DFT results

Task: estimate the r2SCAN+rVV10 result for the reaction O(surface) + F2(g) → 2 F(surface) + 1/2 O2(g) on TiO2-terminated tetragonal SrTiO3 (001), bare before modification, with 5.0 O/nm² substituted by 2 F each (1.21 nm² supercell) (remark: not checked against measurements; a rebuilt layer, which a real surface needn't reach; the slab may be too thin).
Answer: average reaction energy from zero to this coverage -5.58 eV

Q: What does RPA@PBEsol//r2SCAN+rVV10 give for the reaction O(surface) + 2 HF(g) → 2 F(surface) + H2O(g) on fluorinated monoclinic ZrO2(001), with 7.5 bridging F per nm², after replacing 5.6 O per nm² by 2 F each (1.07 nm² cell) (remark: not checked against measurements)?
A: The average reaction energy from zero to this coverage is -1.25 eV.

Q: What does rev-vdW-DF2//r2SCAN+rVV10 give for the reaction O(surface) + 1/2 S2(g) → S(surface) + 1/2 O2(g) on bixbyite-structure Y2O3(111) slab, originally clean, partially S-exchanged (1.5 O per nm² replaced) (1.94 nm² supercell) (remark: not checked against measurements)?
A: The average reaction energy from zero to this coverage is 1.54 eV.

Task: estimate the rev-vdW-DF2//r2SCAN+rVV10 result for the reaction H2S(g) → S(surface) + H2(g) on initially bare ZrN(100), after adsorbing 9.5 S per nm² (0.84 nm² cell) (remark: not checked against measurements; a rebuilt layer, which a real surface needn't reach; the slab may be too thin).
Answer: average reaction energy from zero to this coverage -1.29 eV

Q: What does RPBE//r2SCAN+rVV10 give for the reaction Br(g) → Br(surface) on clean Mo(100) surface after uptake of 5.1 Br atoms/nm² (0.79 nm² supercell) (remark: r2SCAN+rVV10 missed its lab check; r2SCAN+rVV10's magnetism here may be an artefact)?
A: The average reaction energy from zero to this coverage is -3.63 eV.

Q: What does HSE06//r2SCAN+rVV10 give for the reaction HCl(g) → HCl(surface, split or whole) on β-Si3N4(10-10) surface with NH2 and NH densities of 4.5 and 4.5 per nm², after 1.5 HCl per nm² were adsorbed (1.32 nm² supercell) (remark: not checked against measurements)?
A: The average reaction energy from zero to this coverage is -1.18 eV and the interval-averaged reaction energy (coverage from 0.8/nm² to the current coverage) is -1.09 eV.

Task: estimate the HSE06//r2SCAN+rVV10 result for the reaction H2O(g) → O(surface) + H2(g) on initially adsorbate-free p(2×2) buckled-dimer Si0.5Ge0.5(100), bearing 19.6 adsorbed O atoms per nm² (1.23 nm² supercell) (remark: r2SCAN+rVV10 missed its lab check on metals; a rebuilt layer, which a real surface needn't reach; one random arrangement of the alloy).
Answer: average reaction energy from zero to this coverage -1.28 eV

Task: estimate the r2SCAN+rVV10 result for the reaction O(surface) + H2S(g) → S(surface) + H2O(g) on initially bare rutile TiO2(110), after replacing 2.6 O per nm² by S (1.15 nm² supercell) (remark: not checked against measurements; sensitive to the slab's thickness).
Answer: average reaction energy from zero to this coverage 0.64 eV and interval-averaged reaction energy (coverage from 1.7/nm² to the current coverage) 0.55 eV